DFT results

crystal, system, method, remark, result
H-terminated Si(110) (except at the reaction site), "reaction SiH2Br2(g) → SiH2Br* + Br* (dissociative adsorption) at two bonded surface atoms (bare Si and bare Si), 1.25 nm² cell", r2SCAN+rVV10, -, "surface-normal dipole of the simulation cell at the TS minus that of the surface before reaction (positive outwards) 0.04 e Å; Hirshfeld charge Q_Hirsh (reacting Br, TS) 0.10 e; change in the cell's outward dipole (with the products adsorbed, from the surface before the step) -0.17 e Å"
amorphous SiO2 with 4.1 F per nm², "etch step (*O)SiF3 + CF4(g) → *OCF3 + SiF4(g) (CF4 breaking the last Si-O back bond; once the site has reacted with 1 HF), at the Si that starts bonded to F at 1.56, F at 1.57, F at 1.57 and O at 1.61 Å, whose 1.61 Å bond breaks, 1.45 nm² cell", r2SCAN+rVV10, "one patch of a glass that a learned potential made; one site of one small amorphous model; the surface is metastable, as it has a lower form", "out-of-plane dipole change per cell at the transition state (relative to the surface before reaction, positive outwards) 0.39 e Å; change in perpendicular dipole moment per cell from the starting surface to the end of the step (positive towards the vacuum, any evolved gas removed) 0.01 e Å"
(100) germanium with a 2×1 dimer reconstruction and every dimer atom singly H-terminated, "etch step (*Ge)2GeF2 + HCl(g) → (*Ge)GeClF2 + *GeH (HCl breaking the Ge-Ge back bond; once the site has reacted with 1 HF), 1.28 nm² cell", r2SCAN+rVV10, -, "out-of-plane dipole change per cell at the transition state (relative to the surface before reaction, positive outwards) -0.08 e Å; net charge on the reacting Cl atom at the transition state from Hirshfeld population analysis -0.04 e; net charge on the reacting H atom at the transition state from Hirshfeld population analysis 0.01 e; change in outward dipole moment per cell from the initial surface to the adsorbed products -0.06 e Å"